Calculated properties

Formula  Symmetry  Case  Theory  Remark  Result
tetragonal germanium disulfide  No. 137  -  TPSS  doubtful  k (589 nm) 0.074; k (193 nm) 1.860
monoclinic ordered In0.2Al0.2Ga0.6Sb  No. 8  -  MGGAC  doubtful  k (589 nm) 0.218
hexagonal ZrVB4  No. 191  zirconium-site hafnium, 1/4 substitution  PBEsol  doubtful: two programs disagree under PBEsol  k (589 nm) 2.688
monoclinic Sr2TeSeV4O16  No. 12  -  PBEsol  doubtful: two programs disagree under PBEsol  k (589 nm) 0.204; k (193 nm) 1.598
monoclinic ordered BiSbSe0.5Te2.5  No. 10  -  HSE06+D3  doubtful  k (589 nm) 3.216
cubic Li2RhAl  No. 216  -  LAK  doubtful  k (589 nm) 3.751
trigonal Sc2In3AlN6  No. 157  -  SCAN  doubtful  k (589 nm) 0.253
HfNb2B4  Immm  -  PBEsol  doubtful: two programs disagree under PBEsol  k (589 nm) 2.852
monoclinic HfTaNb4B8  No. 12  -  PBEsol  doubtful: two programs disagree under PBEsol  k (589 nm) 2.858
monoclinic ordered Bi2Se0.5Te2.5  No. 10  -  r²SCAN+D4  doubtful  k (589 nm) 3.434
orthorhombic HfAl2Ga  No. 22  -  LAK  doubtful  k (589 nm) 1.976
monoclinic ZrW2MoSe5S3  No. 6  -  GAM  doubtful  k (589 nm) 0.738
orthorhombic hafnium trialuminide  No. 69  -  LAK  doubtful  k (589 nm) 2.314
cubic ordered Cd0.75Hg0.25S  No. 221  -  mTASK  doubtful  k (589 nm) 0.105
monoclinic ordered In0.2Al0.6Ga0.2Sb  No. 8  -  MGGAC  doubtful  k (589 nm) 0.043
monoclinic Cu3Au2Sn  No. 5  -  r²SCAN  doubtful: two programs disagree under PBEsol  k (589 nm) 3.865; optical constant n at 193 nm 1.375
Fe2Ge8As3P5  P1  -  HSE06  doubtful  k (589 nm) 0.006
tetragonal ordered Li2RhAl0.5Ga0.5  No. 115  -  PBEsol  doubtful  k (589 nm) 3.717
pyrite-type tin dioxide  -  -  TPSS  doubtful  k (589 nm) 0.182
orthorhombic mercury sulfide  No. 31  -  r²SCAN  doubtful: two programs disagree under PBEsol  k (589 nm) 0.587
orthorhombic Ta2NbMoB4  No. 38  -  r²SCAN  doubtful: two programs disagree under PBEsol  k (589 nm) 3.260; k (193 nm) 2.376
orthorhombic HfScAs  No. 25  -  r²SCAN  doubtful: two programs disagree under PBEsol  k (589 nm) 2.491
β-MoSi2  P6222  -  PBEsol  doubtful: two programs disagree under PBEsol  k (589 nm) 2.600
Zn8SeTe7  Pmm2  -  HSE06  doubtful  k (589 nm) 0.015; k (193 nm) 2.197